First-principles data

MgCd2O3 in Cmc21 by strained cells' levels (r²SCAN, without spin-orbit coupling) → deformation potential Ξ of the conduction band 1.2 eV
Y2CSe in #194, temperature: 600, bands: hse06, carriers: electrons, doping: 19 by strained cells' levels (r²SCAN, without spin-orbit coupling) → deformation potential Ξ of the conduction band 4.4 eV
BiRuTe in P21/c by strained cells' levels (r²SCAN, without spin-orbit coupling) → deformation potential Ξ of the conduction band 2.4 eV
BiSb3Te6 in #160, temperature: 600, bands: hse06, carriers: electrons, doping: 19 by strained cells' levels (r²SCAN, without spin-orbit coupling) → deformation potential Ξ of the conduction band 3.8 eV
InSb3Se6 in #11 by strained cells' levels (r²SCAN, without spin-orbit coupling) → deformation potential Ξ of the conduction band 2.9 eV
pseudowollastonite-type SrGeO3 in C2/c by strained cells' levels (r²SCAN, without spin-orbit coupling) → deformation potential Ξ of the conduction band 0.7 eV
hexagonal gallium monosulfide by strained cells' levels (r²SCAN, without spin-orbit coupling) → deformation potential Ξ of the conduction band 2.7 eV
B2AsP in #122 by strained cells' levels (r²SCAN, without spin-orbit coupling) → deformation potential Ξ of the conduction band 5.4 eV
Ag2CdGeS4 in Pna21 by strained cells' levels (r²SCAN, without spin-orbit coupling) → deformation potential Ξ of the conduction band 4.9 eV
zircon-type scandium orthovanadate in #141 by strained cells' levels (r²SCAN, without spin-orbit coupling) → deformation potential Ξ of the conduction band 1.0 eV
HgAg2SiSe4 in #121 by strained cells' levels (r²SCAN, without spin-orbit coupling) → deformation potential Ξ of the conduction band 4.8 eV
ZrAgKTe3 in #11 by strained cells' levels (r²SCAN, without spin-orbit coupling) → deformation potential Ξ of the conduction band 1.5 eV
Sr2ZnS3 in Pnma by strained cells' levels (r²SCAN, without spin-orbit coupling) → deformation potential Ξ of the conduction band 2.8 eV
MgB4 in Pnma by strained cells' levels (r²SCAN, without spin-orbit coupling) → deformation potential Ξ of the conduction band 1.9 eV
LuSnSbO6 in P312 by strained cells' levels (r²SCAN, without spin-orbit coupling) → deformation potential Ξ of the conduction band 6.8 eV
HgAg2GeSe2S2 in #5 by strained cells' levels (r²SCAN, without spin-orbit coupling) → deformation potential Ξ of the conduction band 5.6 eV
MgCdSe2 in P-4m2 by strained cells' levels (r²SCAN, without spin-orbit coupling) → deformation potential Ξ of the conduction band 3.3 eV
ZnCu2GeTe2S2 in #5 by strained cells' levels (r²SCAN, without spin-orbit coupling) → deformation potential Ξ of the conduction band 5.4 eV
Ba2Bi2O5 in P21/c by strained cells' levels (r²SCAN, without spin-orbit coupling) → deformation potential Ξ of the conduction band 2.2 eV
CuNa3Te2 in #62, temperature: 600, bands: hse06, carriers: electrons, doping: 19 by strained cells' levels (r²SCAN, without spin-orbit coupling) → deformation potential Ξ of the conduction band 1.7 eV
Ga2SiTe in #122 by strained cells' levels (r²SCAN, without spin-orbit coupling) → deformation potential Ξ of the conduction band 2.4 eV
Ag2CaS2 in #164 by strained cells' levels (r²SCAN, without spin-orbit coupling) → deformation potential Ξ of the conduction band 2.8 eV
MgBi2Te4 in #166 by strained cells' levels (r²SCAN, without spin-orbit coupling) → deformation potential Ξ of the conduction band 2.4 eV
AlInSb2 in #122 by strained cells' levels (r²SCAN, without spin-orbit coupling) → deformation potential Ξ of the conduction band 6.7 eV